Simulation summary

crystal; space group; case; theory; result
Ba8NiAgAu2; P2/m; Au-197 Moessbauer spectrometry; r2SCAN; "nuclear quadrupole splitting of Au 0.55 mm/s; zz component of the Au electric-field-gradient tensor in its principal axis system 4.70 ×10²¹ V/m²; electric field gradient asymmetry η at the gold nucleus 0.81"
Hf3IrCu2; P-3m1; 193Ir Mössbauer spectrum; r2SCAN; "nuclear quadrupole splitting of Ir 0.89 mm/s; zz component of the Ir electric-field-gradient tensor in its principal axis system 5.78 ×10²¹ V/m²; electric field gradient asymmetry η at the iridium nucleus 0.00"
Y5Ir4Si10; P4/mbm; 193Ir Mössbauer spectrum; r2SCAN; "nuclear quadrupole splitting of Ir -1.29 mm/s; zz component of the Ir electric-field-gradient tensor in its principal axis system -7.97 ×10²¹ V/m²; electric field gradient asymmetry η at the iridium nucleus 0.57"
TaNiAu; Imm2; Au-197 Moessbauer spectrometry; r2SCAN; "nuclear quadrupole splitting of Au 0.69 mm/s; zz component of the Au electric-field-gradient tensor in its principal axis system 6.23 ×10²¹ V/m²; electric field gradient asymmetry η at the gold nucleus 0.49"
La3Ir2; R-3; Ir-193 Moessbauer spectrometry; r2SCAN; "nuclear quadrupole splitting of Ir -2.58 mm/s; zz component of the Ir electric-field-gradient tensor in its principal axis system -15.9 ×10²¹ V/m²; electric field gradient asymmetry η at the iridium nucleus 0.55"
Nb2AuSn; P4/mmm; Au-197 Moessbauer spectrometry; r2SCAN; "nuclear quadrupole splitting of Au -2.83 mm/s; zz component of the Au electric-field-gradient tensor in its principal axis system -26.7 ×10²¹ V/m²; electric field gradient asymmetry η at the gold nucleus 0.00"
AuScSe2; R-3m; Au-197 Moessbauer spectrometry; r2SCAN+rVV10; "nuclear quadrupole splitting of Au -4.31 mm/s; zz component of the Au electric-field-gradient tensor in its principal axis system -40.6 ×10²¹ V/m²; electric field gradient asymmetry η at the gold nucleus 0.00"
YIrPtGe2; P4/nmm; 193Ir Mössbauer spectrum; r2SCAN; "nuclear quadrupole splitting of Ir 0.69 mm/s; zz component of the Ir electric-field-gradient tensor in its principal axis system 4.50 ×10²¹ V/m²; electric field gradient asymmetry η at the iridium nucleus 0.00"